DFT results

At the r2SCAN level, MnFe11Pt4Pd2Ni2 (space group I4mm) shows a heat of formation of -0.16 eV per atom. According to CHGNet 0.3.0 (machine-learned potential), ZnInPO (space group No. 26) (-1.5% strain applied along the [100] axis) (remark: doubtful: it relaxed to a cell whose proportions differ from the given one's by over 8%) has a total energy per atom referenced to zero strain of 0.482 meV/atom and a uniaxial normal stress (compression negative) of -0.554 GPa. According to AM05, Hf<sub>4</sub>BN<sub>3</sub> (space group No. 221) has a ν<sub>VRH</sub> of 0.218, a longitudinal wave velocity of the polycrystalline aggregate of 6.081 km s⁻¹, a polycrystalline transverse sound velocity of 3.650 km s⁻¹ and a Debye temperature from elastic constants of 527.0 K. At the r2SCAN level, Co<sub>3</sub>Sn<sub>4</sub> (space group No. 12) (FM) (remark: doubtful: it includes the strain energy of another functional's geometry) shows a heat of formation of 0.08 eV per atom. At the PET-MAD-S 1.6 (machine-learned potential) level, In<sub>3</sub>B<sub>2</sub>As<sub>4</sub>Sb (space group No. 8) (remark: without LO-TO splitting) shows an ω<sub>max</sub>(Γ) of 568 cm-1. At the MACE-MPA-0 (machine-learned potential) level, Ti<sub>2</sub>Co<sub>3</sub>Ga (space group No. 166) shows an incompressibility of 180 GPa. According to HSE06, Sc<sub>2</sub>CuAgO<sub>4</sub> (space group No. 12) (at a pressure of 3 GPa) has a calculated minimum direct band gap of 3.810 eV. At the vdW-DF-cx level, Ba<sub>6</sub>MgHg (space group No. 139) shows a density of states within about 0.2 eV of the Fermi energy of 1.340 states/eV per atom.